Calculated properties

gallium nitride (GaN), lithium interstitial, charge +1 / r²SCAN / minimum principal value of the onsite force-constant tensor Φii of the lithium atom 5.7 eV/Å² / intermediate principal on-site spring constant k_mid of lithium 8.9 eV/Å² / largest eigenvalue of the on-site force-constant matrix of Li 8.9 eV/Å²
H-transfer step from adsorbed CH3CH2CH3 to the Ni(111) surface, CH3CH2CH3* → CH3CH2CH2* + H* / optB88-vdW//rev-vdW-DF2 (remark: the same calculation in rev-vdW-DF2 missed its lab check) / forward barrier Ea,fwd, referenced to the adsorbed reactant 0.84 eV / transition-state energy relative to the gas-phase reactant 0.40 eV
(0001)-oriented crystalline SiO2 (α-quartz) with 9.7 geminal surface hydroxyls per nm², surface O atom (bonded to Si, and to Zr of the adsorbate; accepting an H bond from O; 0.3 Å above the adsorbate-free surface's top heavy atom) beside reacted Zr(NMe2)4 (turned into C8H25N4Zr (with H from the slab, on O)), coverage 0.70 per nm² / PBEsol ΔSCF on r²SCAN+rVV10 geometries (remark: its lab check passed, but had no case like this; other products may be lower) / O 1s core-electron binding energy (CEBE) from the adsorbate-free substrate's vacuum level on a scale anchored to one measured line 536.06 eV / O 1s relative binding energy (substrate line set to zero) -1.92 eV
bare Si(100), with buckled dimers (p(2×2)), C atom (bonded to 2 O and C, and to Si of the surface) of intact adsorbed CF3COOH, coverage 0.85 per nm² / r²SCAN+rVV10 (remark: at best metastable, as a reacted form is lower) / min. C-O bond distance 1.39 angstrom / longest C-O bond distance 1.42 angstrom / C–C bond length 1.53 angstrom / C–Si(surf) bond length 1.99 angstrom / height along the surface normal, measured from the adsorbate-free slab's topmost heavy atom 1.4 angstrom